Calculated properties

crystal & system & functional & remark & oxygen-17 quadrupolar coupling C_Q [MHz] \\
\hline
amorphous InGaZnO4 of low density (4.75 g/cm³) & O atom (bonded to 1 In and 2 Ga at 1.81 to 2.39 Å), defect-free, quenched sample 2 & r2SCAN with semicore states & such values missed their lab check; a learned potential made the glass & 5.45 \\